ωB97M-V/SMD//B3LYP-D4 with 12 explicit outer waters predicts that the [Pt(C₂H₄NO₂)₂] species in an aqueous medium (square planar, singlet, ligand bound by 2 amine N and 2 carboxyl O; ligand, in any protonation state: glycinate) has a total intrinsic atomic orbital charge on the outer waters of -0.10 e.
ωB97M-V/SMD//B3LYP-D4 with 12 explicit outer waters gives [Hg(SO₄)(OH)(H₂O)₂]⁻(aq) (seesaw, singlet, ligand bound by 1 sulfuryl O; ligand, in any protonation state: sulfate) a total intrinsic atomic orbital charge on the outer waters of -0.20 e.
ωB97M-V/SMD//B3LYP-D4 with 12 explicit outer waters predicts that the aqueous [Au(C₃H₄N₂)₂(H₂O)₂]³⁺ ion (square planar, singlet, ligand bound by 2 ring N, protonated at ring N ×2; ligand, in any protonation state: pyrazole) has a total intrinsic atomic orbital charge on the outer waters of 0.77 e.
ωB97M-V/SMD//B3LYP-D4 with 12 explicit outer waters predicts that [Ru(C₃H₂O₄)₂(H₂O)₂]²⁻(aq) (octahedral, singlet, ligand bound by 4 carboxyl O; ligand, in any protonation state: malonate) has a total intrinsic atomic orbital charge on the outer waters of -0.49 e.
ωB97M-V/SMD//B3LYP-D4 with 12 explicit outer waters gives aqueous [AsO2(H3SiO4)2]⁻ (tetrahedral, singlet, ligand bound by 2 O, protonated at O ×6; ligand, in any protonation state: silicate) a total intrinsic atomic orbital charge on the outer waters of -0.07 e.